Within rev-vdW-DF2, *CH3C(CH3)C(CH3)CH3 → *CH3C(CH2)C(CH3)CH3 + *H over Ru(0001) (remark: not checked against measurements) is found to have a reaction energy with each species adsorbed separately of -0.64 eV.

The reaction [C4H7O]* + Mo(PhEt)2 → [C4H7O]Mo(PhEt)* + PhEt (Mo(PhEt)2 = bis(ethylbenzene)molybdenum) at a full inhibitor layer of butanal (bound by butanal → C4H7O* + ½ H2; 5.9 per nm²) on pristine Mo(110) (1.54 nm² supercell) was studied in optB88-vdW//r²SCAN+rVV10 (remark: not checked against measurements; a product has no bond to the surface, and might desorb; the separated products may be too high), where its reaction energy from the separated reactants to the separated products equals 1.60 eV.